## 211 MAX phase AlZr₂C, +1% uniaxial strain along [0001], other dimensions held
PBEsol results
DOS within ~0.2 eV of E_F: 0.336 states/eV per atom
strain energy E_s: 1.136 meV/atom
applied uniaxial stress (σ > 0 for tension): 2.287 GPa